{"compound": "CsCaCO3F", "space_group": "P-6m2", "method": "DFT-PBEsol", "wavenumber of the lowest-lying optical phonon at the Brillouin zone centre (negative if imaginary) [cm^-1]": -108.9, "⟨ε∞⟩": 2.697, "static refractive index n(0) averaged over directions": 1.642, "ne − no": -0.119}